Calculated properties

formula, space group, method, remark, conduction-band effective mass [m_e]
SSb2Zn, R3m, HSE06+D3(BJ), -, 0.24
Cd2SSe2TeZn2, Amm2, PBEsol, -, 0.07
AsLaPd, F-43m, r2SCAN, -, 0.50
ordered Sn0.25Ge0.75Se, Cm, LDA, doubtful, 0.41
CdHg2S2Se, R3m, M06-SX, -, 0.07
RbCsK3F5, Cm, PBEsol, -, 0.48
MgZnIn4O8, R3m, r2SCAN+D3(BJ)-ATM, -, 0.23
SrSnO2, Pmmn, BEEF-vdW, doubtful, 0.79
At2H4Li3Na3, C222, PBEsol, doubtful, 0.39
PbCd3TeSSe2, Cm, PBEsol, -, 0.27
ordered Li3Sb0.75As0.25, Pm-3m, r2SCAN, -, 0.37
NaBe4P3, R-3m, r2SCAN+rVV10, -, 0.35
CsLi2RbSe2, P4mm, r2SCAN, -, 0.30
ordered Cs0.75Rb0.25Au, Pm-3m, r2SCAN, -, 0.37
half-Heusler IrSnTa, -, HSE06, -, 0.29
In8NP7, P-4m2, r2SCAN+D4, -, 0.05
LaAg2GaS4, I-4, r2SCAN+D3(BJ)-ATM, -, 0.36
cesium hexafluoroiodate(V), R-3, vdW-DF3-opt2, -, 2.37
Hg3Se7Zn4, I-4m2, r2SCAN, -, 0.05
Ba3MgO4, Pm-3m, PBEsol, -, 0.25
Cs3LaS6Sc2, Cm, r2SCAN+rVV10, doubtful, 0.70
O16Sn3Zr5, P1, PBEsol, -, 0.54
Al4AsPSb2, P3m1, TASK, doubtful, 0.37
Ca2NaOSb, P4/mmm, PBEsol, -, 0.14
BaO6SrZr2, Imm2, rSCAN, -, 0.67
Ca2S3O3, C2, BEEF-vdW, -, 0.62
LiAgGa2S4, I-42m, PBEsol, -, 0.23
ordered Ga0.8Al0.2Sb, Imm2, SCAN, doubtful: the gap is so narrow that the bands may be inverted, 0.02
KNaRb2Se2, P4mm, PBEsol, -, 0.27
LaSe6Sr2Ta, R-3, PBEsol, doubtful, 0.38
Cs2GeS3, C2/m, r2SCAN, -, 1.69
RhAlF6, R-3, r2SCAN, -, 4.65